DFT results

- Sn4SbSeS2 [P2/m], 121Sb Mössbauer spectrum: r2SCAN+rVV10 Sb isomer shift δ (vs. InSb) -0.11 mm/s, quadrupolar coupling constant at the Sb nucleus -1.54 mm/s, Sb-site Vzz 3.52 ×10²¹ V/m², asymmetry parameter η of the Sb EFG tensor 0.09